Computed values

Formula & Space group & Method & Result \\
\hline
Cu2ZnO3 & Pmmn & r2SCAN+U & average Cu Bader charge 1.15 e; average Zn Bader charge 1.34 e; average O Bader charge -1.21 e \\
Ca$_{2}$Zn & I4/mcm, No. 140 & r2SCAN meta-GGA & plasma frequency ω$_{p}$ 4.48 eV; √⟨v_F²⟩ 5.56 ×10⁵ m/s; resistivity–mean free path product (ρλ) 14.7 ×10⁻¹⁶ Ω m²; lowest Drude plasma frequency 4.32 eV; ω$_{p}$,max 4.80 eV; best-axis ρλ 14.1 ×10⁻¹⁶ Ω m² \\
Sm$_{2}$Te$_{2}$S & Cmcm, No. 63 & r2SCAN+rVV10 shifted to the HSE06 gap & long-wavelength index of refraction 2.98; electronic contribution to the dielectric constant 8.87; refractive index at 589 nm 3.58; Δn(λ → ∞) 0.157; Δn(589 nm) 0.786; threshold energy for direct absorption of 1 per micrometer 1.83 eV \\
Sc$_{4}$CuC$_{2}$Bi & P-6m2, No. 187 & r2SCAN meta-GGA & density of states at the Fermi level 0.35 per eV per atom \\